DFT results

Compound & System & Theory & Remark & Result \\
\hline
TaN(100) (cubic, clean, distorted) & surface Ta atom (bonded to H and 5 N; 0.5 Å below the adsorbate-free surface's top heavy atom) beside reacted HF (split into F (on Ta) and H (on Ta)), coverage 0.65 per nm² & r2SCAN ΔSCF on r2SCAN+rVV10 geometries & its lab check passed, but had no case like this; the thin slab distorts; the surface is metastable, as it has a lower form; the slab is probably too thin, so it may be 0.4 eV off; its calibration, in a metal, may not carry over; other products may be lower & tantalum 4f7/2 electron binding energy below the Fermi level after calibration against a single experimental peak 23.78 eV \\
uncovered (110) face of tantalum & surface Ta atom (bonded to 10 Ta, and to 2 Cl and Al of the adsorbate; 0.2 Å above the adsorbate-free surface's top heavy atom) beside reacted AlCl3 (split into Al (on Ta) and 3 × Cl (on Ta)), coverage 0.81 per nm² & PBEsol ΔSCF on r2SCAN+rVV10 geometries & its lab check passed, but had no case like this; other products may be lower & tantalum 4f7/2 electron binding energy below the Fermi level after calibration against a single experimental peak 22.37 eV; Ta 4f7/2 CLS relative to the substrate component 0.80 eV \\